With HSE, we obtain for PbF2 (Fm-3m) a formation energy of -2.40 eV per atom. Measurements on it find a formation enthalpy of -161.6 kcal/mol, or -2.336 eV/atom (β, 298 K).
Calculations on Cs2VO2(AsO4) (P21/m) with r²SCAN yield a formation energy of -2.11 eV per atom.
Calculations on CsGaGeO4 (No. 173) with r2SCAN+rVV10 yield a bulk modulus of 67 GPa.
With GGA-PBE, we obtain for VBO4 (No. 141) a volume of 8.1 Å³ per atom.
Calculations on PSOF7 (No. 1) with r²SCAN yield a net magnetic moment of 0.00 μB per atom.
Calculations on Ni6Cd2CN (No. 123) with r²SCAN yield a volume of 11.2 Å³ per atom.
Calculations on MnScO(AsO4) (No. 15) with r2SCAN+U yield a largest atomic moment of 4.26 μB, a magnetisation of 0.00 T and a lead of parallel spins over the best other order of -13 meV per magnetic atom.
With r²SCAN, we obtain for Ca2Cu2ZnSi3 (No. 38) a formation energy of -0.44 eV per atom.